Simulation summary

Crystal; System; Method; Remark; Result
freestanding (111)-oriented HfO2 thin film 5 cation layers thick, cut from the ferroelectric orthorhombic Pca2_1 phase; polar axis [001], H2O-covered surfaces (2 H2O/45 Å² each); r2SCAN+rVV10; "the same calculation in HSE06 missed its lab check; sensitive to the arrangement of H; the k-mesh can miss a band edge"; "IP (bulk VBM, P⁺ surface) 6.42 eV; ionization energy from the bulk VBM at the negative polar surface 8.06 eV"
free-standing (100)-cut membrane of rutile-structured TiO2 (P42/mnm) comprising 6 cationic layers; (2×2) cell, 3 HCl(ads)/54 Å² on each side; one-shot HSE06 on r2SCAN+rVV10 orbitals and geometries; "not checked against measurements; sensitive to the arrangement of H; the k-mesh can miss a band edge"; "ionisation potential referenced to the higher of the two faces' vacuum levels 8.66 eV; ionisation potential referenced to the lower of the two faces' vacuum levels 8.59 eV"
M-phase (P21/c) Hf0.5Zr0.5O2 (-111) film with 5 layers of metal ions and vacuum on both sides; Hf and Zr alternating plane by plane, 1 surface O swapped for 2 Cl apiece on each side of a cell of area 44 Å²; one-shot HSE06 on r2SCAN+rVV10 orbitals and geometries; "not checked against measurements; the k-mesh can miss a band edge"; "ionisation potential referenced to the higher of the two faces' vacuum levels 8.27 eV; ionisation potential referenced to the lower of the two faces' vacuum levels 8.24 eV; electron affinity (E_vac − EC), higher-E_vac face 3.28 eV; electron affinity Eea of the termination with the lower vacuum energy 3.25 eV; calculated band gap Eg (counting any surface states) 5.0 eV"
a free-standing (110) film of 10 cation layers cut from rock salt (Fm-3m) MgO; 2×2 cell, with 1 NH3 taken up on each face per 50 Å² cell; r2SCAN+rVV10; "the same calculation in HSE06 missed its lab check; sensitive to the arrangement of H; the k-mesh can miss a band edge"; average bulk-referenced IP of the two surfaces 5.76 eV
M-phase (P21/c) ZrO2 (100) film with 4 layers of metal ions and vacuum on both sides; nothing adsorbed on either face; r2SCAN+rVV10; "the same calculation in HSE06 missed its lab check; the k-mesh can miss a band edge"; average bulk-referenced IP of the two surfaces 7.78 eV
(11-20)-cut slab of B4 (wurtzite, P63mc) GaN with 11 cationic layers and vacuum on both sides; nothing adsorbed on either face; r2SCAN+rVV10; "the same calculation in HSE06 missed its lab check; the k-mesh can miss a band edge"; average bulk-referenced IP of the two surfaces 6.09 eV
substrate-free film of 4 cation layers cut parallel to (001) from crystalline SnO2 of the α-PbO2 structure type (Pbcn); 4.7 x 5.7 x 5.2 Å reference cell for hkl, uncovered surfaces; one-shot HSE06 on r2SCAN+rVV10 orbitals and geometries; "this method missed its lab check; it may have no barrier to the lower form; only metastable; the k-mesh can miss a band edge"; "IP (bulk VBM, higher-vacuum-level side) 9.34 eV; ionization energy (IE) from the bulk VBM to the lower of the two faces' vacuum levels 9.16 eV"
a free-standing (110) film of 4 cation layers cut from rutile (P42/mnm) GeO2; 2×1 cell, with 2 × (O replaced by NH) on each face per 36 Å² cell; r2SCAN+rVV10; "not checked against measurements; sensitive to the arrangement of H; the k-mesh can miss a band edge"; "ionization energy averaged over both surfaces 5.86 eV; average electron affinity (EA) of the top and bottom surfaces 3.65 eV; calculated band gap Eg (counting any surface states) 2.2 eV"